According to RPBE//rev-vdW-DF2, HCOOH(ads) → HCOO(ads) + H(ads) on Ru(10-15) at an O precoverage of 8.9 nm⁻² (cell cross-section 1.35 nm^2) (remark: the layer rearranges into a higher form than its reference, and a lower one may exist; the search may have missed a lower arrangement of the layer; any barrier to entering the layer is left out) has an energy of the transition state relative to the gas-phase reactant of 0.78 eV.
At the optB88-vdW//rev-vdW-DF2 level, the reaction IrCp(CO)2* → Ir(cyclo[CCHCHCHCH])(CO)2* + H* on Ir(111) precovered with 5.0 O per nm² (cell cross-section 1.61 nm^2) (remark: the same calculation in rev-vdW-DF2 missed its lab check on clean surfaces' barriers) shows an energy of the transition state relative to the gas-phase reactant of -2.07 eV and an energy of the transition state less that on the clean surface, both relative to the gas of 0.58 eV.